ordered Si0.25Ge0.75 in P3m1, #156 (+1% biaxial strain in the (0001) plane) was studied in CHGNet 0.3.0 (machine-learned potential), where its energy relative to the unstrained cell equals 0.750 meV/atom and its mean in-plane stress, positive in tension equals 0.497 GPa.
Within DFT (r2SCAN), ordered HgS0.8Te0.2 in I-4m2, #119 (+3% biaxial strain in the (100) plane) is found to have a lattice constant c of 30.88 Å, a density of 7.271 g/cm³, a mean distance to the nearest neighbour of 2.633 Å, a shortest distance from S to its first shell of neighbours of 2.603 Å, a longest distance from S to its first shell of neighbours of 2.627 Å and a strain normal to the (100) plane of -2.894 %.